Calculated properties

* H/Si(001)-(2×1), band of the bend of GeH bonded to three Si (2 modes per cell) at the reacting site before the step BH3(g) + H* → BH2* + H2(g) (at a surface Ge atom next to Si), 2.4 nm² cell: rev-vdW-DF2 (remark: not checked against measurements) infrared intensity I⊥ (per cell, field perpendicular to the surface plane) 0.2 km/mol
* α-cristobalite SiO2(101) with OSi(CH3)3 and OH surface densities of 2.4 and 2.4 nm⁻², respectively, band of the antisymmetric Si-O stretch of O bonded to two Si (the lower in wavenumber of 2 such; 3 modes per cell), 1.6 nm² cell: r2SCAN+rVV10 (remark: not checked against measurements; one of several forms of this termination) infrared intensity I⊥ (per cell, field perpendicular to the surface plane) 480 km/mol
* β-Si3N4(0001) with 6.0 NH2/nm² and 6.0 NH/nm², band of the Si-N stretch of NH2 bonded to Hf and Si (mixed with the motion of the slab's own bonds; 4 modes per cell) at the reacting site before the step N-HfCl3* + NH3 → N-HfCl2(NH2)* + HCl (earlier: HfCl4 binds at N-H and loses Cl as HCl), 1.5 nm² cell: r2SCAN+rVV10 (remark: not checked against measurements) infrared intensity I⊥ (per cell, field perpendicular to the surface plane) 160 km/mol
* hydroxylated α-Al2O3(0001) (15.3 bridging OH/nm²), band of the bend of OH bonded to two Al (one mode per cell) at the reacting site after the step O-MoF5* + H2O → O-MoF4(OH)* + HF (earlier: MoF6 binds at O-H and loses F as HF), 1.4 nm² cell: rev-vdW-DF2 (remark: not checked against measurements; the product may have lower forms; less sure, as it couples to atoms that were held) infrared intensity I⊥ (per cell, field perpendicular to the surface plane) 4.0 km/mol
* hydroxylated monoclinic HfO2(-111), with 2.3 terminal OH and 2.3 bridging OH per nm², band of the Mo-Cl stretch of Cl bonded to Mo (mixed with the skeletal bend at Hf bonded to seven O; 2 modes per cell) at the reacting site after the step O-H* + MoO2Cl2 → O-MoO2Cl* + HCl, 1.3 nm² cell: r2SCAN+rVV10 (remark: not checked against measurements; the product may have lower forms; less sure, as it couples to atoms that were held) infrared intensity I⊥ (per cell, field perpendicular to the surface plane) 110 km/mol
* H/Ge(001)-(2×1), band of the antisymmetric stretch of H bonded to two Ge (one mode per cell) at the reacting site after the step H* + H* → H2(g) (with both atoms from the first of two neighbouring top atoms that aren't dimerised (GeH-H and GeH-H); each site atom also has an outer H), 2.6 nm² cell: PBEsol (remark: not checked against measurements; the product may have lower forms; rough, from few k-points) absolute IR intensity A per cell (E ∥ surface, both directions summed) 3700 km/mol